Computed values

CaMgCl4, atomically thin sheet
functional: PBE+D3(BJ)
ionisation energy: 8.5 eV

molybdenum(IV) telluride (MoTe2), atomically thin sheet
functional: PW91
ionisation energy: 5.0 eV

WTe2, sheet
functional: r2SCAN meta-GGA
ionisation energy: 4.9 eV

PtZrSe2Te2, atomically thin sheet, +1.5% biaxial strain in its plane
functional: r2SCAN meta-GGA
remark: doubtful
ionisation energy: 5.1 eV

As4P3I3, atomically thin sheet
functional: DFT (PBE)
remark: doubtful
ionisation energy: 5.3 eV

tin(IV) sulfide (SnS2), atomically thin sheet, +3% biaxial strain in its plane
functional: HSE06@PBE
ionisation energy: 7.6 eV

GeTaVS6, atomically thin sheet, +6% uniaxial strain in its plane, at right angles to a shortest lattice vector
functional: DFT-LDA
ionisation energy: 5.8 eV

titanium(IV) sulfide (TiS2), atomically thin sheet, on the lattice of SnS2
functional: DFT (PBE)
ionisation energy: 6.4 eV

germanium monophosphide (GeP), atomically thin sheet, +1% biaxial strain in its plane
functional: PBE0@PBE
ionisation energy: 6.4 eV

Zr2S3Se, sheet, +0.8% biaxial strain in its plane
functional: HSE06 hybrid DFT
ionisation energy: 7.3 eV

WMo2S6, sheet
functional: HSE06@PBE
ionisation energy: 6.0 eV

Ga3Tl3S2Se4, atomically thin sheet
functional: DFT (PBEsol)
ionisation energy: 5.8 eV